First-principles data

Within DFT (r2SCAN), Fe₃Au₂ [I4/mmm] is found to have a maximum on-site magnetic moment of 3.11 μ_B, a magnetization of 1.43 T, an unsigned degree of spin polarisation at EF of 36 % and a magnetic energy difference ΔE = E_other − EFM (lowest-energy other order) of 17 meV per magnetic atom.

Ir₃Au₂B₂ [P6₃/mmc] was studied in DFT (r2SCAN), where its net magnetization equals 0.0 Bohr magnetons per atom.

Within r2SCAN+rVV10, Cs₅La₁₂Ga₁₈Ge₁₀ [Pmm2] (remark: the magnetic order is undecided) is found to have a maximum on-site magnetic moment of 0.06 μ_B, a magnetization of 0.01 T and an unsigned degree of spin polarisation at EF of 8 %.

HfTa₂B₂C₂ [P-6m2] was studied in DFT (r2SCAN), where its theoretical density equals 13.13 g/cm³, its decomposition energy ΔEd (compound minus competing phases) equals 32 meV atom⁻¹, its cohesion energy equals 7.95 eV atom⁻¹ and its Fermi-level density of states equals 0.33 per eV per atom.